DFT results

When B₄NPAs₂ (space group #160) is calculated with MACE-MPA-0 (machine-learned potential), the elastic constant C11 is 135.5 GPa, the elastic constant C12 is 278.7 GPa, the elastic constant C13 is 104.3 GPa, the elastic constant C33 is 370.8 GPa and the elastic constant C44 is 53.32 GPa.
When ZrSiO₄ (zirconium silicate) (space group #216) (on the lattice of TiSiO4) is calculated with PBEsol, the elastic constant C11 is 170.4 GPa, the elastic constant C12 is 174.4 GPa and the elastic constant C44 is -3.66 GPa.
We ran PET-OMat-S (machine-learned potential) on TiCoCuNi (space group P4mm) and found that its elastic constant C11 is 169.5 GPa, its elastic constant C12 is 205.4 GPa, its elastic constant C13 is 110.3 GPa, its elastic constant C33 is 265.3 GPa and its elastic constant C44 is 75.58 GPa.
We ran GFN1-xTB (tight binding) on Ru (ruthenium) (space group #229) (remark: doubtful: the cell is unstable against strain in DFT) and found that its elastic constant C11 is -224.9 GPa, its elastic constant C12 is 373.7 GPa and its elastic constant C44 is 9.67 GPa.
When MgSnZn₂O₄ (space group #156) is calculated with PBE (remark: doubtful: the cell is unstable against strain in DFT), the elastic constant C11 is 131.6 GPa, the elastic constant C12 is 74.91 GPa, the elastic constant C13 is 64.86 GPa, the elastic constant C33 is 147.7 GPa and the elastic constant C44 is -150.8 GPa.
We ran MACE-MPA-0 (machine-learned potential) on Mo₂NiCo (space group #156) and found that its elastic constant C11 is 193.5 GPa, its elastic constant C12 is 254.9 GPa, its elastic constant C13 is 123.2 GPa, its elastic constant C33 is 280.8 GPa and its elastic constant C44 is -28.73 GPa.
When InIr (space group Pm-3m) is calculated with PET-OMat-S (machine-learned potential) (remark: doubtful: the cell is unstable against strain in DFT), the elastic constant C11 is 155.7 GPa, the elastic constant C12 is 183.9 GPa and the elastic constant C44 is 79.84 GPa.
We ran MACE-MPA-0 (machine-learned potential) on Ta2RuN3 (space group P3) and found that its elastic constant C11 is -314.1 GPa, its elastic constant C12 is 846.6 GPa, its elastic constant C13 is 157.7 GPa, its elastic constant C33 is 371.1 GPa and its elastic constant C44 is -117.8 GPa.
When HgTe (mercury telluride) (space group #225) (on the lattice of SrTe) is calculated with PET-OMat-S (machine-learned potential), the elastic constant C11 is 0.52 GPa, the elastic constant C12 is 12.48 GPa and the elastic constant C44 is 10.20 GPa.
When KAg₂BN₂ (space group #139) is calculated with PET-OMat-S (machine-learned potential), the elastic constant C11 is 63.32 GPa, the elastic constant C12 is 66.54 GPa, the elastic constant C13 is 60.07 GPa, the elastic constant C33 is 114.7 GPa and the elastic constant C44 is 10.04 GPa.
We ran SevenNet-l3i5 (machine-learned potential) on full-Heusler MnNi₂Sb and found that its elastic constant C11 is 82.98 GPa, its elastic constant C12 is 110.6 GPa and its elastic constant C44 is 61.61 GPa.
When NaTiAs (space group #129) (on the lattice of NaMnAs) is calculated with PET-OMat-S (machine-learned potential), the elastic constant C11 is 78.91 GPa, the elastic constant C12 is 94.80 GPa, the elastic constant C13 is 55.09 GPa, the elastic constant C33 is 117.9 GPa and the elastic constant C44 is 21.49 GPa.
When rock-salt titanium nitride is calculated with PBEsol (remark: doubtful), the elastic constant C11 is 640.1 GPa, the Poisson's ratio (Hill average) is 0.229 and the longitudinal speed of sound in a polycrystal is 10.13 km/s. When it is measured, the C11 is 625 GPa (cubic), the Poisson's ratio is 0.23 (298 K) and the longitudinal speed of sound is 9.4 km/s (Brillouin scattering).
When Ti₄IrAg₃ (space group #123) is calculated with MACE-MPA-0 (machine-learned potential), the elastic constant C11 is 109.0 GPa, the elastic constant C12 is 131.3 GPa, the elastic constant C13 is 96.02 GPa, the elastic constant C33 is 139.0 GPa and the elastic constant C44 is 49.50 GPa.
We ran MACE-MPA-0 (machine-learned potential) on AuFeC₂O₆ (space group #148) (remark: not the ground state; doubtful: it relaxed to a cell whose proportions differ from the given one's by over 8%) and found that its elastic constant C11 is 156.1 GPa, its elastic constant C12 is 89.74 GPa, its elastic constant C13 is 78.64 GPa, its elastic constant C33 is 98.42 GPa and its elastic constant C44 is -3.80 GPa.
When Sr₃In₃Si₂TaO₁₄ (space group #150) is calculated with PBEsol (remark: doubtful: the cell is unstable against strain in DFT), the elastic constant C11 is 109.5 GPa, the elastic constant C12 is 95.17 GPa, the elastic constant C13 is 64.09 GPa, the elastic constant C33 is 183.4 GPa and the elastic constant C44 is -111.0 GPa.